Simulation summary

## Sr2GeAs2 in P21/c, monoclinic
HSEsol results
onset of strong absorption (10 per μm): 1.606 eV
reflectance at 589 nm: 34.73 %
extinction coefficient at 589 nm: 1.072
refractive index at 193 nm: 1.504
extinction coefficient at 193 nm: 2.047

## Rh3CoAs4P4 in P1, triclinic
r2SCAN results
onset of strong absorption (10 per μm): 1.154 eV
reflectance at 589 nm: 48.07 %
refractive index at 589 nm: 4.969
extinction coefficient at 589 nm: 1.626
refractive index at 193 nm: 1.538
extinction coefficient at 193 nm: 2.429

## VSeSH in Pm, monoclinic
HSE12 results
onset of strong absorption (10 per μm): 2.760 eV
reflectance at 589 nm: 35.95 %
refractive index at 589 nm: 3.994
extinction coefficient at 589 nm: 0.001
refractive index at 193 nm: 1.626
extinction coefficient at 193 nm: 2.713

## In6TeO12 in R-3, S substituting for O (2-fold site), 4.17% S
PBEsol results
onset of strong absorption (10 per μm): 2.822 eV
reflectance at 589 nm: 18.39 %
refractive index at 589 nm: 2.482
extinction coefficient at 589 nm: 0.200
refractive index at 193 nm: 2.260
extinction coefficient at 193 nm: 0.796

## CsICl6 in R-3m, rhombohedral
HSE06 results
onset of strong absorption (10 per μm): 3.179 eV
reflectance at 589 nm: 13.42 %
refractive index at 589 nm: 2.156
extinction coefficient at 589 nm: 0.000
refractive index at 193 nm: 0.552
extinction coefficient at 193 nm: 1.817

## Al2In4P2Sb3As in Pm, monoclinic
HSE06 results
onset of strong absorption (10 per μm): 2.101 eV
reflectance at 589 nm: 35.85 %
refractive index at 589 nm: 3.924
extinction coefficient at 589 nm: 0.472
refractive index at 193 nm: 1.078
extinction coefficient at 193 nm: 2.480

## Al2BaB2O7 in R32, rhombohedral
HSE06 results
onset of strong absorption (10 per μm): 8.030 eV
reflectance at 589 nm: 4.417 %
refractive index at 589 nm: 1.532
extinction coefficient at 589 nm: 0.000
refractive index at 193 nm: 1.691
extinction coefficient at 193 nm: 0.003

## SiSbTe2S in P1, triclinic
HSEsol results
onset of strong absorption (10 per μm): 1.730 eV
reflectance at 589 nm: 50.27 %
refractive index at 589 nm: 5.279
extinction coefficient at 589 nm: 1.742
refractive index at 193 nm: 1.452
extinction coefficient at 193 nm: 2.062

## Ca4SbTe2Br in Cccm, orthorhombic
r2SCAN results
onset of strong absorption (10 per μm): 2.397 eV
reflectance at 589 nm: 24.84 %
refractive index at 589 nm: 2.974
extinction coefficient at 589 nm: 0.190
refractive index at 193 nm: 1.730
extinction coefficient at 193 nm: 1.837

## CuSrCl4 in I4/mcm, tetragonal
vdW-DF2 results
remark: doubtful: so small a gap may close between the k-points
onset of strong absorption (10 per μm): 2.754 eV
reflectance at 589 nm: 12.87 %
refractive index at 589 nm: 2.005
extinction coefficient at 589 nm: 0.419
refractive index at 193 nm: 2.498
extinction coefficient at 193 nm: 0.564

## YCuSnS3 in Ama2
r2SCAN results
onset of strong absorption (10 per μm): 2.648 eV
reflectance at 589 nm: 29.76 %
refractive index at 589 nm: 3.400
extinction coefficient at 589 nm: 0.046
refractive index at 193 nm: 1.874
extinction coefficient at 193 nm: 2.008

## Bi2SnO5 in Cmc21
GW (G0W0 from HSE06) results
onset of strong absorption (10 per μm): 4.587 eV
reflectance at 589 nm: 13.81 %
refractive index at 589 nm: 2.183
extinction coefficient at 589 nm: 0.000
refractive index at 193 nm: 2.484
extinction coefficient at 193 nm: 1.183

## AgScSrSe3 in Cmcm, orthorhombic
r2SCAN results
onset of strong absorption (10 per μm): 2.291 eV
reflectance at 589 nm: 30.16 %
refractive index at 589 nm: 3.426
extinction coefficient at 589 nm: 0.184
refractive index at 193 nm: 2.020
extinction coefficient at 193 nm: 1.724

## ordered SrScAgTe0.5Se2.5 in Cm, monoclinic
r²SCANh results
onset of strong absorption (10 per μm): 2.834 eV
reflectance at 589 nm: 25.23 %
refractive index at 589 nm: 3.017
extinction coefficient at 589 nm: 0.078
refractive index at 193 nm: 2.134
extinction coefficient at 193 nm: 1.606

## Al2Ga3InAs2Sb4 in P1, triclinic
HSE06 results
onset of strong absorption (10 per μm): 2.088 eV
reflectance at 589 nm: 38.53 %
refractive index at 589 nm: 4.212
extinction coefficient at 589 nm: 0.492
refractive index at 193 nm: 1.126
extinction coefficient at 193 nm: 2.595

## tetragonal SiS2 in I-42d, Ru substituting for Si, 1 in 8
PBEsol results
onset of strong absorption (10 per μm): 1.996 eV
reflectance at 589 nm: 26.57 %
refractive index at 589 nm: 3.011
extinction coefficient at 589 nm: 0.561
refractive index at 193 nm: 2.227
extinction coefficient at 193 nm: 2.018

## ordered Sr0.75Ca0.25ZrO3 in Pm, monoclinic
r2SCAN results
onset of strong absorption (10 per μm): 4.827 eV
reflectance at 589 nm: 12.75 %
refractive index at 589 nm: 2.111
extinction coefficient at 589 nm: 0.000
refractive index at 193 nm: 2.470
extinction coefficient at 193 nm: 1.080

## CaAl2O4 (monocalcium aluminate) in P21/m, monoclinic
PBEsol results
onset of strong absorption (10 per μm): 5.830 eV
reflectance at 589 nm: 9.056 %
refractive index at 589 nm: 1.861
extinction coefficient at 589 nm: 0.000
refractive index at 193 nm: 2.257
extinction coefficient at 193 nm: 0.288
expt.: CaAl2O4 (P21/c): refractive index 1.643 (at 589 nm, single value)

## PtS2 (platinum disulfide) in P63mc, hexagonal
rev-vdW-DF2 results
onset of strong absorption (10 per μm): 1.387 eV
reflectance at 589 nm: 52.11 %
refractive index at 589 nm: 4.522
extinction coefficient at 589 nm: 2.697
refractive index at 193 nm: 2.618
extinction coefficient at 193 nm: 1.518

## AgCuB2C8N8 in F-43m, cubic
PBEsol results
onset of strong absorption (10 per μm): 3.249 eV
reflectance at 589 nm: 10.12 %
refractive index at 589 nm: 1.933
extinction coefficient at 589 nm: 0.000
refractive index at 193 nm: 2.012
extinction coefficient at 193 nm: 0.082

## ordered Ba0.5Sr1.5GeAs2 in P21, monoclinic
PBEsol results
onset of strong absorption (10 per μm): 1.281 eV
reflectance at 589 nm: 42.38 %
refractive index at 589 nm: 3.774
extinction coefficient at 589 nm: 1.846
refractive index at 193 nm: 1.283
extinction coefficient at 193 nm: 1.989

## CaH4O2BrCl in Cm, monoclinic
MN15-L results
onset of strong absorption (10 per μm): 5.696 eV
reflectance at 589 nm: 5.503 %
refractive index at 589 nm: 1.613
extinction coefficient at 589 nm: 0.000
refractive index at 193 nm: 1.976
extinction coefficient at 193 nm: 0.294

## Ca2Sb2O2Se3 in C2/m
HSE06 results
onset of strong absorption (10 per μm): 1.670 eV
reflectance at 589 nm: 43.71 %
refractive index at 589 nm: 4.347
extinction coefficient at 589 nm: 1.515
refractive index at 193 nm: 1.855
extinction coefficient at 193 nm: 1.537

## AgLiCdSiSe4 in I-4
RS-DDH results
onset of strong absorption (10 per μm): 3.266 eV
reflectance at 589 nm: 19.65 %
refractive index at 589 nm: 2.593
extinction coefficient at 589 nm: 0.002
refractive index at 193 nm: 2.236
extinction coefficient at 193 nm: 1.429

## Pb2HfZrO6 in R-3
SCAN results
onset of strong absorption (10 per μm): 3.590 eV
reflectance at 589 nm: 19.18 %
refractive index at 589 nm: 2.558
extinction coefficient at 589 nm: 0.000
refractive index at 193 nm: 2.512
extinction coefficient at 193 nm: 1.952

## SrIn2O4 in P21/m
HSE06 results
onset of strong absorption (10 per μm): 4.829 eV
reflectance at 589 nm: 8.936 %
refractive index at 589 nm: 1.853
extinction coefficient at 589 nm: 0.000
refractive index at 193 nm: 2.111
extinction coefficient at 193 nm: 0.359

## NaGaO2 (sodium gallate) in I-42d, tetragonal
r2SCAN results
onset of strong absorption (10 per μm): 4.508 eV
reflectance at 589 nm: 7.446 %
refractive index at 589 nm: 1.751
extinction coefficient at 589 nm: 0.000
refractive index at 193 nm: 1.650
extinction coefficient at 193 nm: 0.610

## BaIn2O4 in P21/m
evGW0@PBEsol results
onset of strong absorption (10 per μm): 4.584 eV
reflectance at 589 nm: 10.23 %
refractive index at 589 nm: 1.941
extinction coefficient at 589 nm: 0.000
refractive index at 193 nm: 2.259
extinction coefficient at 193 nm: 0.590

## SnBa4Te3S12 in Pm, monoclinic
PBEsol results
onset of strong absorption (10 per μm): 1.964 eV
reflectance at 589 nm: 35.50 %
refractive index at 589 nm: 3.820
extinction coefficient at 589 nm: 0.678
refractive index at 193 nm: 1.737
extinction coefficient at 193 nm: 1.909

## Ti2Cd2Tl3CsO8 in P-4, tetragonal
r²SCAN50+SOC results
onset of strong absorption (10 per μm): 6.163 eV
reflectance at 589 nm: 9.837 %
refractive index at 589 nm: 1.914
extinction coefficient at 589 nm: 0.000
refractive index at 193 nm: 2.598
extinction coefficient at 193 nm: 0.348

## AlIn2PSbAs in Pm, monoclinic
r²SCAN+rVV10 results
onset of strong absorption (10 per μm): 2.021 eV
reflectance at 589 nm: 36.59 %
refractive index at 589 nm: 3.971
extinction coefficient at 589 nm: 0.585
refractive index at 193 nm: 1.072
extinction coefficient at 193 nm: 2.426

## Cu2BeGeS4 in C2, monoclinic
SCAN0 results
onset of strong absorption (10 per μm): 3.642 eV
reflectance at 589 nm: 20.03 %
refractive index at 589 nm: 2.620
extinction coefficient at 589 nm: 0.000
refractive index at 193 nm: 2.652
extinction coefficient at 193 nm: 1.104